{"compound": "trigonal Co1 Ir1 Ru1", "space_group": "P3m1, #156", "method": "LDA", "E_form [eV per atom]": 0.09}
{"compound": "AgCuNiSn", "space_group": "Pm", "method": "PBE", "atomic volume [Å³ per atom]": 16.1}
{"compound": "delafossite ScAgO2", "method": "PBEsol", "m_e* [m_e]": 0.58}
{"compound": "CdCl2 (cadmium dichloride)", "system": "nanosheet, two monolayers in the same orientation, chlorine above chlorine", "method": "LDA", "ionization energy [eV]": 7.99}
{"compound": "tetragonal tungsten silicide", "space_group": "I4/mmm, #139", "method": "PBE", "E_form [eV per atom]": -0.34, "experiment": "formation enthalpy = -94.1 kJ/mol, or -0.325 eV/atom (298 K)"}
{"compound": "orthorhombic CaMgSi (calcium magnesium silicide)", "space_group": "Pnma, #62", "method": "optB88-vdW", "remark": "doubtful: it includes the strain energy of another functional's geometry", "E_form [eV per atom]": -0.45}
{"compound": "SnPb3Te4", "space_group": "R3m", "method": "LDA", "remark": "doubtful: it includes the strain energy of another functional's geometry", "E_form [eV per atom]": -0.36}
{"compound": "WSe2 (tungsten(IV) selenide)", "system": "nanosheet, two monolayers in the same orientation, selenium above selenium", "method": "rev-vdW-DF2", "electron affinity χ [eV]": 3.86}
{"compound": "orthorhombic ordered WGe0.25Si1.75", "space_group": "Imm2, #44", "method": "PBE", "density of states N(E) averaged over approximately E_F ± 0.4 eV [states/eV per atom]": 0.140}
{"compound": "orthorhombic ordered TiTa0.5Nb0.5SiGe", "space_group": "Pmm2, #25", "system": "(2,2) superlattice", "method": "AM05", "E_form [eV per atom]": -0.43}
{"compound": "Ta4MoWCo2", "space_group": "P4/nmm", "system": "2 + 2 superlattice", "method": "MACE-MPA-0 (machine-learned potential)", "Voigt–Reuss–Hill shear modulus [GPa]": 87.80, "E_VRH [GPa]": 235.4, "ν_H": 0.341, "polycrystalline longitudinal elastic wave velocity v_l [km/s]": 4.938, "transverse sound velocity v_t of the polycrystalline aggregate [km/s]": 2.427, "Debye temperature from elastic wave velocities [K]": 324.6}
{"compound": "Sc2AlGaN4", "space_group": "Cm", "system": "1 + 1 superlattice", "method": "PBEsol", "atomic volume [Å³ per atom]": 10.1}
{"compound": "Mg2ZnCdTe4", "space_group": "P-4m2", "system": "1 + 1 superlattice", "method": "PBEsol+SOC", "hole eff. mass (directional harmonic avg.) [m_e]": 0.236}
{"compound": "tetragonal Ag1 Cu1 In1 Ni1", "space_group": "P4/mmm, #123", "system": "(2,2) superlattice", "method": "PBE", "density ρ [g/cm3]": 9.298, "nearest-neighbor distance averaged over all atoms [Å]": 2.726, "cell parameter a [Å]": 4.100, "c-axis lattice parameter [Å]": 14.66, "average distance between Cu and its 12 nearest neighbours [Å]": 2.825, "average distance between Ni and its 12 nearest neighbours [Å]": 2.775}
{"compound": "trigonal ordered Hf0.5Ti0.5TaNbC3", "space_group": "P3m1, #156", "system": "(1,1) superlattice", "method": "PBEsol", "calculated band-gap energy [eV]": 0.00}
{"compound": "orthorhombic As1 I2 S2 Sb1", "space_group": "Pmc21, #26", "system": "(2,2) superlattice", "method": "r2SCAN+D3(BJ)", "atomic volume [Å³ per atom]": 28.9}